Simulation summary

Mg3TeSe2 (Immm) by PBEsol (remark: doubtful) -> conduction-band effective mass 0.26 m_e